Q: What does r2SCAN give for cubic intermetallic VBe2 in Fd-3m, cubic (remark: the magnetic order is undecided)?
A: The magnetic moment is 0.00 μB/atom.

Q: What does r2SCAN give for monoclinic indium protactinium oxide InPaO4 in C2/c, monoclinic?
A: The compression modulus is 178 GPa.

Q: What does r2SCAN give for the (112) face of tetragonal Cr2B (dichromium boride) in I4/mcm, tetragonal (treated as non-magnetic)?
A: The E_vac − E_F is 4.03 eV.
When Cr2B (phase not stated) is measured, the work function is 2.58 eV (298 K).

Task: estimate the r2SCAN result for monoclinic strontium tin oxide Sr4SnO5 in P2_1/m, monoclinic.
Answer: mass per unit volume 5.29 g cm⁻³, energy relative to the most stable decomposition products 51 meV per atom and E_coh 5.12 eV atom⁻¹